Simulation summary

1. rhombohedral magnesium titanium nitride (Mg2Ti4N3) in R-3m, (0001) surface: r2SCAN electron work function 4.2 eV